First-principles data

## LaBC in I4mm
r2SCAN+SOC results
remark: doubtful: it includes the strain energy of another functional's geometry
LaC<sub>2</sub>–LaB<sub>2</sub> mixing energy (I4/mmm endmembers as reference): -39.25 meV/atom